Formula  System  Theory  Remark  Result
monoclinic gallium oxide  N_O–Vac_O center, charge +1, on the Ga site with 4 O at 1.84 to 1.87 Å, the O site with 4 Ga at 1.87 to 2.08 Å and the O site with 4 Ga at 1.87 to 2.08 Å, atom: O with 4 Ga at 1.89 to 2.06 Å, 2.1 Å from the defect  r2SCAN ΔSCF  such values missed their lab check  oxygen 1s core-electron binding energy minus its value at the same site in the defect-free lattice 0.90 eV; ΔE_B(O 1s) relative to the perfect-crystal O site average 0.68 eV; O 1s BE shift due to initial-state effects, relative to the same lattice site in the pristine bulk 1.07 eV; final-state term of the O 1s CLS (referenced to the equivalent site in the defect-free bulk) -0.17 eV
gaseous MnO3  name: manganese trioxide  B2GP-PLYP-D3(BJ)//ωB97X-D3(BJ)  not checked against measurements; the double hybrid and the other functionals disagree  adiabatic ionization potential with rearrangement of the cation 14.01 eV; first VDE of the corresponding monoanion 5.88 eV
diamond (carbon)  vanadium at a substitutional site  DD-RSH-CAM  this method missed its lab check on levels  spectral width of the emission at T = 300 K (h⁺ capture, initial q = -1) 0.23 eV
reaction Ru(dmbd)(CO)3* → Ru(CH3C(CH2)C(CH2)CH2)(CO)3* + H* on Al-terminated RuAl(100) precovered with 14.9 Al per nm²  1.61 nm² cell, dmbd: 2,3-dimethylbutadiene  rev-vdW-DF2  the layer is metastable; DFT didn't follow the whole path  length of the breaking C-H bond in the transition state 1.69 Å; transition-state imaginary-mode wavenumber with immobile slab atoms, sign dropped 729 cm^-1; net Bader charge on the adsorbate in the activated complex -7.35 e